First-principles data

* HCl on the bare Ge(111) (2×2) adatom–rest-atom surface, intact molecule, surface coverage 0.60 nm^-2: r²SCAN+rVV10 shortest adsorbate-surface H(ads)···Ge(surf) contact (non-bonded) 2.33 Å, largest change in Cl-H bond length on adsorption 0.044 Å
* SiH(NMe2)3 adsorbed on Si0.5Ge0.5(100)-(2×1), with one H on each dimer atom, coverage 0.82 per nm², intact: r²SCAN+rVV10 (remark: one random arrangement of the alloy) shortest adsorbate-surface H(ads)···Ge(surf) contact (non-bonded) 2.96 Å